crystal & symmetry & system & method & calculated HOMO-LUMO gap [eV] \\
\hline
TiSn3S4Se4 & C2 & neutral Se vacancy (site 1 of 2), 24-atom cell & r2SCAN meta-GGA & 0.000 \\